Simulation summary

A neutral Zr vacancy in HfZrO4 (space group Pc) (24-atom cell) was studied in GGA-PBE, where its mean outward shift of the defect site's first shell of neighbours equals 0.252 Å and its largest shift of a host atom equals 0.832 Å.
Si substituting for Al in AlN (space group Fm-3m) (1 in 27) was studied in PET-OMat-S (machine-learned potential), where its substitution energy equals 1.80 eV.
Within PBEsol+D3(BJ), a (001)-oriented orthorhombic SnSrO3 surface (space group #62) (8.7 Å thick) (remark: doubtful: it includes the strain energy of another functional's geometry) is found to have a surface energy of 1.63 J/m2.
A two-dimensional crystal of ordered WS0.5Se1.5 (space group #10) (N = 2 layers) was studied in PBE+D3(BJ), where its cleavage energy equals 0.58 J/m2.
a (110)-oriented AgPS3 surface (space group #12) (5.7 Å thick) was studied in GGA-PBE, where its electron affinity equals 4.18 eV.
Within PET-OMAD-S (machine-learned potential), a (110)-oriented cubic LaH3 surface (5.9 Å thick) is found to have a surface energy of 0.03 J/m2.
In experiments on Ba0.5Sr0.5TiO3 (alloy, Pm-3m), the optical gap is 3.2 eV (film, spin-coated at 8000 rpm on Si, annealed at 850 C, Tauc plot from reflectance). ordered Ba0.5Sr0.5TiO3 (space group #225) was studied in GGA-PBEsol, where its computed band gap equals 1.84 eV.
Within PET-OMat-S (machine-learned potential), a (11-20)-oriented ordered Hg0.5Cd0.5S0.5Te0.5 surface (space group #160) (6.7 Å thick) is found to have a surface energy of 0.17 J/m2.
A sheet of BiSbTe3 was studied in GGA-PBE, where its electron affinity equals 4.43 eV.
Ti2ZrSrBa2O9 (space group #164) was studied in rigid-ion Morse (force field) (remark: doubtful: the cell and its end members may not have kept one structure), where its energy of mixing from Ba3ZrTi2O9 and Sr3ZrTi2O9 in the P-3m1 structure equals 0.478 meV/atom.
Al5Cu3Ru2 (space group #12) was studied in GGA-PBEsol, where its lattice constant a equals 12.54 Å, its lattice constant b equals 4.202 Å, its lattice constant c equals 5.109 Å, its density equals 6.732 g/cm³, its mean distance to the nearest neighbour equals 2.501 Å and its β of the conventional cell equals 104.8 °.
The (11-20) surface of GaInSb2 (space group P3m1) (6.6 Å film) was studied in LDA, where its surface energy equals 0.52 J/m2.